At the r2SCAN level, interstitial Ta in amorphous Mo2C (relaxed from the largest voids, mean over sites) (remark: a learned potential made the glass) shows a Bader charge of Ta (at the easiest hop's saddle) of 1.10 e, a Bader volume of Ta (at the easiest hop's saddle) of 14.2 Å³, a magnetic moment of Ta (at the easiest hop's saddle) of 0 μB and a distance from Ta to its nearest atom (at the easiest hop's saddle) of 2.23 Å. At the r2SCAN on r2SCAN+rVV10 geometries level, a surface Ta atom (bonded to 10 Ta, and to Cl of the adsorbate; level with the adsorbate-free surface's top heavy atom; one of 4 alike) beside reacted SiH2Cl2 (split into SiH (on Ta), H (on Ta) and 2 × Cl (on Ta)) on clean Ta(110) (coverage 0.81 per nm²) (remark: other products may be lower) shows a Bader charge of Ta (ground state) of 0.08 e, a Bader charge of Ta (with the core hole, counting its charge) of -0.59 e and a range of the initial-state Ta 4f7/2 shifts over the like atoms (highest less lowest) of 0.07 eV. At the r2SCAN on r2SCAN+rVV10 geometries level, a surface Ta atom (bonded to 5 N, and to O of the adsorbate; 0.7 Å below the adsorbate-free surface's top heavy atom; one of 2 alike) beside intact adsorbed W(CO)6 on distorted cubic TaN(100) without adsorbates (coverage 0.65 per nm²) (remark: the thin slab distorts; the surface is metastable, as it has a lower form; a lower magnetic state wasn't used) shows a Bader charge of Ta (ground state) of 1.98 e and a Bader charge of Ta (with the core hole, counting its charge) of 1.49 e. According to r2SCAN on r2SCAN+rVV10 geometries, a Ta atom (in C8H24N4Ta; bonded to 4 N, and to 2 O of the surface) of the adsorbed product of the step O-H* + Ta(NMe2)5 → O-Ta(NMe2)4* + HNMe2 on amorphous Ta2O5 with 4.7 OH groups/nm² (coverage 0.79 per nm²) (remark: one small patch, and a learned potential made the glass; the surface is metastable, as it has a lower form; the product may have lower forms) has a Bader charge of Ta (ground state) of 2.66 e, a Bader charge of Ta (with the core hole, counting its charge) of 2.38 e and an adsorbate's gain of Bader electrons with the core hole (which overstates the charge transfer) of 0.23.